DFT results

Task: estimate the MS-B86bl result for Cs4Zn2SnSi (Amm2).
Answer: heat of formation -0.04 eV atom⁻¹

Task: estimate the HSE result for Ge1 P4 Pb1 Zn2 (I-4).
Answer: heat of formation -0.14 eV atom⁻¹

Q: What does PET-MAD-S 1.6+D3(BJ) (machine-learned potential) give for Ga4 S2 Se1 Te1 (R3m)?
A: The heat of formation is -0.65 eV atom⁻¹.

Task: estimate the PET-OMat-S (machine-learned potential) result for In4Ga3AlAs8 (P-4m2).
Answer: heat of formation -0.28 eV atom⁻¹

Task: estimate the DFT-LDA result for Bi4 S7 Sn1 (P-3m1) (remark: doubtful: it includes the strain energy of another functional's geometry).
Answer: heat of formation -0.45 eV atom⁻¹

Task: estimate the DFT-LDA result for InAlSe2 (C2/c) (remark: doubtful: it includes the strain energy of another functional's geometry).
Answer: heat of formation -0.64 eV atom⁻¹

Task: estimate the GGA-PBEsol result for SnGe3C8 (P3m1).
Answer: heat of formation 0.99 eV atom⁻¹

Task: estimate the HSE result for Ag1 Al1 Cu1 Zn1 (P4mm) (remark: doubtful: it includes the strain energy of another functional's geometry).
Answer: heat of formation -0.10 eV atom⁻¹

Task: estimate the r2SCAN+SOC result for ordered NbGe0.75Sn0.25 (Pm).
Answer: heat of formation 0.03 eV atom⁻¹

Task: estimate the r²SCAN result for As1 Nb1 O5 (P4/n).
Answer: heat of formation -2.11 eV atom⁻¹

Task: estimate the DFT-LDA result for KBaBO3 (C2/m) (remark: doubtful: it includes the strain energy of another functional's geometry).
Answer: heat of formation -2.75 eV atom⁻¹

Task: estimate the optB88-vdW result for Pt8Pd3Au (C2/m) (remark: doubtful: it includes the strain energy of another functional's geometry).
Answer: heat of formation 0.02 eV atom⁻¹

Task: estimate the RPA@r2SCAN result for Mo2 S5 Se1 Ti1 (P3m1).
Answer: heat of formation -1.07 eV atom⁻¹

Task: estimate the HSE result for Au4 Cu1 In1 (P3m1) (remark: doubtful: it includes the strain energy of another functional's geometry).
Answer: heat of formation 0.03 eV atom⁻¹

Task: estimate the GGA-PBEsol result for half-Heusler LiMgP (F-43m).
Answer: heat of formation -0.77 eV atom⁻¹

Task: estimate the GGA-PBEsol result for Al1 Ba3 N3 (P63/m).
Answer: heat of formation -0.78 eV atom⁻¹

Q: What does DFT-LDA give for Ag1 Ga1 Se1 Te1 (I212121) (remark: doubtful: it includes the strain energy of another functional's geometry)?
A: The heat of formation is -0.27 eV atom⁻¹.

Q: What does r²SCAN give for Mg2 Mn3 O8 (P63mc) (remark: doubtful: the cells may differ in a second way, such as a distortion that only some of them made, so their differences needn't come from the stated change)?
A: The heat of formation is -2.34 eV atom⁻¹.

Task: estimate the r²SCAN result for SrCaPBr (R3m).
Answer: heat of formation -1.85 eV atom⁻¹

Q: What does GGA-PBEsol give for C2 Cd1 S1 Sc4 (P-6m2)?
A: The heat of formation is -0.93 eV atom⁻¹.

Q: What does WC give for GePb3 (I-42d) (remark: doubtful: it includes the strain energy of another functional's geometry)?
A: The heat of formation is 0.30 eV atom⁻¹.

Task: estimate the r²SCAN result for Hf1 Ni1 Si4 Ti2 (Pm).
Answer: heat of formation -0.53 eV atom⁻¹

Task: estimate the r2SCAN-L result for BaCaS2 (R-3m).
Answer: heat of formation -2.33 eV atom⁻¹

Task: estimate the GGA-PBEsol result for MgCdS2 (R3m).
Answer: heat of formation -1.01 eV atom⁻¹

Q: What does DFT-LDA give for As3 Ga3 In1 P1 (Amm2) (remark: doubtful: it includes the strain energy of another functional's geometry)?
A: The heat of formation is -0.28 eV atom⁻¹.

Q: What does PBEsol+D3(BJ) give for InBi (F-43m)?
A: The heat of formation is 0.13 eV atom⁻¹.

Q: What does r²SCAN give for As1 Ba1 Ge3 Sr3 (Pmm2)?
A: The heat of formation is -0.78 eV atom⁻¹.

Q: What does r²SCAN give for B6 Sc1 V2 (P6/mmm)?
A: The heat of formation is -0.82 eV atom⁻¹.

Task: estimate the r2SCAN+D3(BJ) result for Al2 K1 O4 Rb1 (I-4).
Answer: heat of formation -2.83 eV atom⁻¹

Task: estimate the r²SCAN result for ordered VGe0.5Si1.5 (Amm2).
Answer: heat of formation -0.29 eV atom⁻¹

Q: What does r²SCAN give for Cd3 Mg2 S4 Te1 (R3m)?
A: The heat of formation is -1.03 eV atom⁻¹.

Task: estimate the GGA-PBEsol result for In3Ga2Sb3Te3 (Pmm2).
Answer: heat of formation -0.15 eV atom⁻¹